RPBE+D3 run on tetragonal AuRbO (I4/mmm, tetragonal), substitutional F on the O site (F_{O}), 25% F substitution finished: net spin magnetisation per cell = 1 Bohr magnetons, maximum local spin moment = 0.181 Bohr magnetons